Simulation summary

ωB97M-V//ωB97X-D3(BJ) gives the gas-phase dissociation IrClBr2⁺ → IrBr2 + Cl⁺ (remark: not checked against measurements; a ground state's spin is unsure) a reaction energy for dissociation at 0 K of 5.97 eV.
r²SCAN+rVV10 gives the reaction O-H* + (O)2GaMe* → (O)3Ga* + CH4 (later ligand exchange; following O-H* + GaMe3 → O-GaMe2* + CH4 and then O-H* + O-GaMe2* → (O)2GaMe* + CH4; the grafted Ga is bonded to two O of the surface) on amorphous SiO2 with a surface OH concentration of 4.1 per nm² (1.45 nm² slab cell) (remark: may be largely strain; one patch of a glass that a learned potential made) a Ga-O bond length of the newly formed bond in the product of 1.84 angstrom.
r²SCAN+rVV10 predicts that AlN(10-10), with one OH on each top Al and one H on each top N, after adsorbing 6.5 HCl per nm² (lateral cell area of 0.93 nm²) (remark: a rebuilt layer, which a real surface needn't reach; the starting surface has a lower form) has a pre-modification mean Bader charge, lifted surface O bonded to 1 added H of -1.45 e and a mean net Bader charge after modification, lifted surface O atoms bonded to 1 added H atoms of -1.22 e.
PBE0-D3(BJ)//ωB97X-D3(BJ) predicts that the pre-reactive complex in the gas-phase reaction of MoOF4 with Si(OH)(CH3)(OSiH3)2 to form MoO(OSi(CH3)(OSiH3)2)F3 and HF (singlet; second reactant: a molecular model of a silanol beside a methyl; surface modeled: a low-k organosilicate) (remark: not checked against measurements) has a relative enthalpy at 298 K (vs. separated reactants) of -71.2 kJ/mol.
r²SCAN+rVV10 predicts that the reaction [C4H11O3Si]* + Ru(tmm)(CO)3 → [C4H11O3Si]Ru(tmm)(CO)2* + CO (Ru(tmm)(CO)3 = tricarbonyl(trimethylenemethane)ruthenium) at a full inhibitor layer of butyltrihydroxysilane (bound by Si(nBu)(OH)3 → SiC4H11O3* + ½ H2; 5.6 per nm²), less one molecule per cell, on bare (100) face of TiN (lateral cell area: 1.78 nm²) (remark: not checked against measurements; from a constrained structure, not a true saddle) has a saddle-point energy relative to the isolated reactants of 3.35 eV and an energy barrier with respect to the adsorbed state of 4.01 eV.
r²SCAN+rVV10 gives P42/nmc tetragonal HfO2 containing 6.25% scandium and 3.12% tungsten on the metal sites (zero stress, one Hf29Sc2WO64 special quasirandom structure (SQS)) a mean Born dynamical charge of Sc of 4.03 e, a mean Born dynamical charge of Hf of 5.29 e, a mean Born dynamical charge of W of 6.22 e and a mean Born dynamical charge of O of -2.62 e.
r²SCAN predicts that Cu interstitial in a-Zr2Al2O7 (q = +1, average of the lowest-energy sites of the cells) (remark: a learned potential made the glass) has a q_Bader(Cu) of 0.72 e and a total magnetisation of 0 μB.
HSE06-D3//r²SCAN+rVV10 gives HNMe2 adsorbed on hydroxylated wurtzite ZnO(0001), with 5.6 bridging OH per nm² (coverage 0.92 per nm², intact) (remark: not checked against measurements; the slab has an unscreened polarization field; a bond of the surface opens) an adsorption energy (negative if bound) of -1.09 eV.